Ba2 Bi3 Pd4 Sb1 [P-4m2, tetragonal], 121Sb Mössbauer parameters
functional: r2SCAN+rVV10
Sb Mössbauer shift δ (w.r.t. InSb): -0.22 mm/s
Mössbauer quadrupole coupling of antimony: 7.34 mm/s
zz component of the Sb electric-field-gradient tensor in its principal axis system: -16.7 ×10²¹ V/m²
η of the EFG at Sb: 0.00

Hf2CoSb [P21/m], 121Sb Mössbauer spectrum
functional: r2SCAN meta-GGA
Sb Mössbauer shift δ (w.r.t. InSb): 2.25 mm/s
Mössbauer quadrupole coupling of antimony: 0.85 mm/s
zz component of the Sb electric-field-gradient tensor in its principal axis system: -1.94 ×10²¹ V/m²
η of the EFG at Sb: 0.25

Ba1 Rh4 Sb12 [Im-3, cubic], 121Sb Mössbauer parameters
functional: r2SCAN+rVV10
Sb Mössbauer shift δ (w.r.t. InSb): -0.70 mm/s
Mössbauer quadrupole coupling of antimony: 5.77 mm/s
zz component of the Sb electric-field-gradient tensor in its principal axis system: -13.2 ×10²¹ V/m²
η of the EFG at Sb: 0.46

Au3 Sb4 Y3 [I-43d, cubic], 121Sb Mössbauer parameters
functional: r2SCAN meta-GGA
Sb Mössbauer shift δ (w.r.t. InSb): 0.46 mm/s
Mössbauer quadrupole coupling of antimony: 9.74 mm/s
zz component of the Sb electric-field-gradient tensor in its principal axis system: -22.2 ×10²¹ V/m²
η of the EFG at Sb: 0.00

Sc6SbS5 [C2/m], 121Sb Mössbauer spectrum
functional: r2SCAN meta-GGA
Sb Mössbauer shift δ (w.r.t. InSb): 1.60 mm/s
Mössbauer quadrupole coupling of antimony: -0.09 mm/s

Cu2 Ni1 S4 Sb1 [I-42m, tetragonal], 121Sb Mössbauer parameters
functional: r2SCAN meta-GGA
Sb Mössbauer shift δ (w.r.t. InSb): -3.34 mm/s
Mössbauer quadrupole coupling of antimony: 0.87 mm/s
zz component of the Sb electric-field-gradient tensor in its principal axis system: -1.98 ×10²¹ V/m²
η of the EFG at Sb: 0.12

rhombohedral SbI3 [R-3], 121Sb Mössbauer spectrum
functional: r2SCAN+rVV10
Sb Mössbauer shift δ (w.r.t. InSb): -8.44 mm/s
Mössbauer quadrupole coupling of antimony: -0.16 mm/s
zz component of the Sb electric-field-gradient tensor in its principal axis system: 0.36 ×10²¹ V/m²
η of the EFG at Sb: 0.00

Ru1 Sb1 Sc4 [P21/m, monoclinic], 121Sb Mössbauer parameters
functional: r2SCAN meta-GGA
Sb Mössbauer shift δ (w.r.t. InSb): 1.75 mm/s
Mössbauer quadrupole coupling of antimony: -5.61 mm/s
zz component of the Sb electric-field-gradient tensor in its principal axis system: 12.8 ×10²¹ V/m²
η of the EFG at Sb: 0.42